First-principles data

TiIrO₄ (Cmmm)
functional: RPBE
N(E) within ~0.2 eV of EF: 0.395 states/eV per atom

PdAu3Sn2 (C2/m), +1.5% biaxial strain in the (001) plane, other dimensions held
functional: PBE
theoretical band gap: 0.00 eV